Crystal	Space group	Method	Lightness in the CIE L*a*b* color space	a* (CIELAB colour)	Colour coordinate b*	CIELAB chroma C*
Ir2GaAl3	Pmc2_1	r2SCAN	72	1	2	3
Zr5FePt2	Pbam	r2SCAN	78	0.00	2	2
LaYRhIr	F-43m	r2SCAN	75	1	4	4
Pt9Ga2Sb	P4/mmm	r2SCAN	84	-2	2	3
Y2Cu4Ga3Sn	P-4m2	r2SCAN	77	-1	5	5
CsCl-type YSb	Pm-3m	r2SCAN+rVV10	68	-4	-5	6
La6AsP2S3	C2/m	r2SCAN+rVV10	54	-10	-10	14
WCo2Pt	I-4m2	r2SCAN	80	1	-4	4
PuH2	Fm-3m	r2SCAN	63	10	10	14
quadruple perovskite SmCu3Mn4O12	Im-3	r2SCAN+U	54	3	-9	9
Ir3PdAl4	P4/mmm	r2SCAN	72	3	8	8
Cu3Ag2Au3	Immm	r2SCAN	86	2	12	12
Ti4GeN2S	P-6m2	r2SCAN	80	-1	9	10
Sc4AgAl3	I4/mmm	r2SCAN	78	2	3	4
LaRh5SbP2	P4/mmm	r2SCAN	75	0.00	1	1
Ho3Ag4Sn4	Immm	r2SCAN	75	1	-2	2
La3Pt4Ga7	C2/m	r2SCAN	82	0.00	7	7
Zr2GaAl3	R-3m	r2SCAN	79	3	1	4
Ag2AuZn8	C2/m	r2SCAN	89	0.00	-1	1
ScNi2Ag	P4/mmm	r2SCAN	83	0.00	4	4
Ta4Ir5Al	Pmmm	r2SCAN	76	-1	-3	3
Hf6ZnAl	P4/mmm	r2SCAN	82	-2	3	4
BaPt4Al6	P-6m2	r2SCAN	80	1	6	6
Ba2MgPt4Ge3	P-4m2	r2SCAN	76	-6	9	11